First-principles data

formula, case, theory, remark, result
clean (100) facet of Cu, "reaction [C6H6N]* + Hf(NMe2)4 → NMe2* + [C6H6N]Hf(NMe2)3 (Hf(NMe2)4 = tetrakis(dimethylamido)hafnium) at a full inhibitor layer of aniline (bound by aniline → C6H6N* + ½ H2; 3.9 per nm²), cell footprint 1.01 nm², gas pressure set to 10 Pa", transition-state theory on r2SCAN+rVV10, "not checked against measurements; a surface atom is drawn up, over an unknown barrier; an inhibitor lifts off the surface, over an unknown barrier; an unconfirmed saddle; with estimated vibrations", log10 of the prefactor of the reaction from the adsorbed state in s⁻¹ (250 °C) 9.9; log10 of the rate constant of the reaction from the adsorbed state in s⁻¹ (250 °C) -11.8
clean TiN(100), "reaction [C2H5O]* + Mo(CO)6 → [C2H5O]Mo(CO)5* + CO at a full inhibitor layer of ethanol (bound by EtOH → C2H5O* + ½ H2; 6.7 per nm²), cell footprint 1.78 nm², gas pressure set to 10 Pa", transition-state theory on rev-vdW-DF2//r2SCAN+rVV10, "not checked against measurements; from a constrained structure, not a true saddle; its electronic state is in doubt; with estimated vibrations", log10 of the rate constant of the reaction from the adsorbed state in s⁻¹ (250 °C) -32.0
clean (110) facet of Mo, "reaction C2H5S* → C2H5* + S* at a full inhibitor layer of diethyl disulfide (bound by Et2S2 → 2 C2H5S*; 2.6 per nm²), in-plane cell area 1.54 nm²", r2SCAN+rVV10, -, S-C distance at the transition state (a bond that the reaction breaks) 2.26 Å; lower bound on the transition state's imaginary frequency 357 cm-1; zero-point correction to the activation barrier -0.09 eV
amorphous HfO2 film surface with an areal OH density of 6.7/nm², "reaction C6H15OSi* + H2O → C6H16OSi + OH* at a full inhibitor layer of butyl(dimethylamino)dimethylsilane (bound by SiMe2(nBu)(NMe2) + H* → SiC6H15* + C2H7N; 2.5 per nm²), in-plane cell area 1.19 nm²", optB88-vdW//r2SCAN+rVV10, r2SCAN+rVV10 missed its lab check on layers' densities and losses; one patch of a glass that a learned potential made; other bonds change too, reaction energy (from the separated reactants to the adsorbed products) -0.47 eV; reaction energy (from the separated reactants to the separated products) 0.87 eV; desorption energy of the gaseous product 1.34 eV
"germanium (100) surface, 2×1 dimer reconstruction, with one hydrogen atom on each dimer atom", "tricarbonyl(trimethylenemethane)ruthenium adsorbed, in-plane cell area 1.28 nm²", transition-state theory on HSE06-D3(BJ)//r2SCAN+rVV10, not checked against measurements, log10 of the rate constant of molecular desorption in s⁻¹ (150 °C) 11.7; log10 of the rate constant of molecular desorption in s⁻¹ (250 °C) 12.7
clean (111) facet of Pt, "reaction [C4H9O3P]H* + Hf(NMe2)4 → [C4H9O3P]Hf(NMe2)3* + HNMe2 (Hf(NMe2)4 = tetrakis(dimethylamido)hafnium) at a full inhibitor layer of butylphosphonic acid (bound by BuPO3H2 → PC4H10O3* + ½ H2; 4.8 per nm²), cell footprint 1.67 nm², gas pressure set to 10 Pa", transition-state theory on r2SCAN+rVV10, not checked against measurements; a chelated product may be lower; an upper limit; with estimated vibrations, Arrhenius activation energy of desorption of the gaseous product (250 °C) 0.71 eV; log10 of the prefactor of desorption of the gaseous product in s⁻¹ (250 °C) 17.5; log10 of the rate constant of desorption of the gaseous product in s⁻¹ (250 °C) 10.6
"Cu2O(100) with 5.6 bridging OH per nm² (a model of copper's native oxide), carrying the product of O-H* + MoO2(acac)2 → O-MoO2(acac)* + Hacac", "H2 adsorbed, in-plane cell area 1.43 nm²", transition-state theory on r2SCAN+rVV10, not checked against measurements; the precursor's own reaction is doubtful, Arrhenius activation energy of molecular desorption (250 °C) 0.02 eV; log10 of the prefactor of molecular desorption in s⁻¹ (250 °C) 13.2; log10 of the rate constant of molecular desorption in s⁻¹ (150 °C) 12.9; log10 of the rate constant of molecular desorption in s⁻¹ (250 °C) 13.0; log10 of the rate constant of molecular desorption in s⁻¹ (350 °C) 13.0; log10 of the rate constant of molecular desorption in s⁻¹ (450 °C) 13.0
"amorphous SiO2 with 4.1 OH per nm², carrying the product of O-H* + Mo(MeCp)(CO)2(NO) → O-Mo(CO)2(NO)* + MeCpH", "reaction Mo(CO)2(NO)* + H2 → Mo(CO)(NO)(H2)* + CO, 1.45 nm² cell", r2SCAN+rVV10, one patch of a glass that a learned potential made; the slab has a lower form, length of the new Mo-H bond in the product 1.74 Å
Ru(0001) with 1 ML of H in fcc hollow sites, "reaction MoOCl4 → MoCl4* + O*, cell footprint 1.01 nm², gas pressure set to 10 Pa", transition-state theory on r2SCAN+rVV10, "this method missed its lab check on sticking probabilities; another reaction may be faster; crowded by its periodic images; the adsorbed molecule is an ion; the product can fall back, so it assumes a further step that takes 1 s; with estimated vibrations", "log10 of the net rate per site in s⁻¹, ignoring competing reactions (150 °C) -14.5; log10 of the net rate per site in s⁻¹, ignoring competing reactions (250 °C) -14.0; log10 of the net rate per site in s⁻¹, ignoring competing reactions (350 °C) -13.7; log10 of the net rate per site in s⁻¹, ignoring competing reactions (450 °C) -13.4"
clean (110) facet of W, "reaction Hf(NMe2)4 → Hf(NMe2)3* + NMe2* (Hf(NMe2)4 = tetrakis(dimethylamido)hafnium) at a full inhibitor layer of CF3C2H4SH (bound by CF3C2H4SH → C3H4SF3* + ½ H2; 6.1 per nm²), less one molecule per cell,, cell footprint 1.48 nm², gas pressure set to 10 Pa", transition-state theory on r2SCAN+rVV10, "not checked against measurements; a surface atom is drawn up, over an unknown barrier; from a constrained structure, not a true saddle; the reference layer relaxed to a lower form; with estimated vibrations", log10 of the prefactor of the reaction from the adsorbed state in s⁻¹ (250 °C) 8.2; log10 of the rate constant of the reaction from the adsorbed state in s⁻¹ (250 °C) -38.7
"NH2/H-terminated Si(100)-(2×1) (one of each per dimer, all NH2 on the same side of the dimer row)", "reaction N-H* + RuO4 → N-RuO3(OH)*, in-plane cell area 1.18 nm²", optB88-vdW//r2SCAN+rVV10, not checked against measurements, reaction energy (from the separated reactants to the adsorbed products) 0.07 eV
"amorphous MoO3 with 4.1 OH per nm² (a model of molybdenum's native oxide), carrying the product of O-H* + Ru(C6H6)(chd) → O-Ru(C6H6)(chd·H)*", "reaction Ru(C6H6)(chd·H)* + H2 → RuH(C6H6)* + chd·H2, 1.46 nm² cell", r2SCAN+rVV10, one patch of a glass that a learned potential made; the precursor's own reaction is doubtful, length of the new Ru-H bond in the product 1.54 Å